Calculated properties

crystal; case; functional; remark; result
wurtzite-structure ZnO with 16.7% of its cation sites occupied by Mg; no applied stress, one quasirandom Zn40Mg8O48 supercell, single-domain homogeneous reversal by way of the h-BN-type structure; r2SCAN; "the same calculation in r2SCAN+rVV10 missed its lab check; real films switch at far lower fields"; "intrinsic switching field from the maximum slope of the energy path, forward 16.0 MV/cm; Ec,int from the path's maximum slope, backward direction 16.0 MV/cm"
bimolecular gas-phase exchange PtCl2(CO)2 + Al(CH3)3 → Pt(CH3)Cl(CO)2 + Al(CH3)2Cl; -; transition-state theory with Eckart tunneling on PW6B95-D3(BJ)//ωB97X-D3(BJ); "not checked against measurements; overstated, as the saddle lies below the reactants"; "log10(k∞/cm³ molecule⁻¹ s⁻¹) at 100 °C -15.3; log10(k∞/cm³ molecule⁻¹ s⁻¹) at 200 °C -15.3; log10(k∞/cm³ molecule⁻¹ s⁻¹) at 300 °C -15.2; log10(k∞/cm³ molecule⁻¹ s⁻¹) at 400 °C -15.2"
the gas-phase silylation SiH2Cl2 + SiHCl3 → SiH2ClSiCl3 + HCl; -; r2SCAN-D4//ωB97X-D3(BJ); not checked against measurements; enthalpic barrier at 298 K from infinitely separated reactants along the singlet reaction path 232.9 kJ mol⁻¹
gaseous Co(OH)⁻; quartet, anion of: hydroxocobalt; ωB97M-V//ωB97X-D3(BJ); the doublet is spin-contaminated, so the true gap may differ much; electronic energy of the doublet relative to the quartet 0.61 eV
Si–Si bond cleavage in the silicon cluster model Si(SiH3)(OH)2-SiH3 by HF and H3O⁺ in aqueous solution; microsolvated by 3 additional H2O, c(preassociated etchant) = 1 mol/L, associative path; ωB97M-V/SMD//B3LYP-D4; this method missed its lab check; "Gibbs free energy of the reactant complex relative to the separated reactants at 25 °C 24.7 kJ mol⁻¹; activation free energy ΔG‡ from the isolated reactants to TS1 at 25 °C (H transfer with formation of the Si-F bond) 75.9 kJ mol⁻¹; free energy ΔG of the reaction intermediate referenced to infinitely separated reactants (adduct, 25 °C) 63.9 kJ mol⁻¹; TS2 free energy relative to the sum of the isolated reactants (Si-Si breaking, transfer of 2 H, T = 25 °C) 87.6 kJ mol⁻¹; Gibbs free energy change from the separated reactants to the product complex at 25 °C -109.4 kJ mol⁻¹"
the gas-phase reaction GeH3(OMe) → GeH2(OMe) + H; -; CCSD(T)//PBE0-D3(BJ); -; ΔH_diss(298 K) of the bond 352.0 kJ mol⁻¹
bare Nb(110); etch step SF6(g) → 5 F (each on 3 Nb) + SF (on 3 Nb) (SF6 breaking its S-F bond), 1.23 nm² cell; transition-state theory on r2SCAN+rVV10; not checked against measurements; log10 of the rate per vacant site in s⁻¹ for barrier crossing from the gas phase, 1 Torr and 600 °C 4.3
Hf in place of one Ru atom 2.2 Å below the Ru/Si-terminated CsCl-type RuSi(110) surface; -; BEEF-vdW on rescaled rev-vdW-DF2 geometries; the same calculation in rev-vdW-DF2 missed its lab check on pure metals; "E_sub (Hf replacing Ru, solid Hf and Ru as references) 0.99 eV; segregation energy relative to the equivalent site 4.2 Å below the surface (negative if this site is favored) -0.72 eV"
otherwise Br-covered Si(001)-2×1; reaction PH3(g) → PH2* + H* (dissociative adsorption) at the two atoms of one dimer (bare Si and bare Si), 2.36 nm² cell; HSE06-D3(BJ)//r2SCAN+rVV10 with a ωB97M-V cluster correction; not checked against measurements; "reactant adsorption energy (negative if bound) -1.49 eV; E(product) − E(separated reactants) -2.54 eV"
single gas-phase pair of neutral Ar and Pb atoms; most stable electronic state found within the spin-unrestricted approach; scalar-relativistic r2SCAN; -; "total spin squared ⟨S²⟩ at an interatomic distance of 0.3 Å 0.00; total spin squared ⟨S²⟩ at an interatomic distance of 0.35 Å 0.00; total spin squared ⟨S²⟩ at an interatomic distance of 0.4 Å 0.00; total spin squared ⟨S²⟩ at an interatomic distance of 0.45 Å 0.00; total spin squared ⟨S²⟩ at an interatomic distance of 0.5 Å 6.01; total spin squared ⟨S²⟩ at an interatomic distance of 0.6 Å 6.00"
gas-phase reaction YCp2(iPr) → YCp2 + iPr; -; a collision-limit estimate on r2SCAN-D4//PBE0-D3(BJ); not checked against measurements; "log10 of an upper bound on the high-pressure rate constant in s⁻¹ at 200 °C -5.9; log10 of an upper bound on the high-pressure rate constant in s⁻¹ at 300 °C -1.4; log10 of an upper bound on the high-pressure rate constant in s⁻¹ at 400 °C 1.8"
gas-phase dissociative ionization e⁻ + Ru(MeCp)2 → Ru(MeCp)⁺ + MeCp + 2 e⁻; -; B2GP-PLYP-D3(BJ)//ωB97X-D3(BJ); not checked against measurements; thermodynamic threshold (T = 0 K) 11.71 eV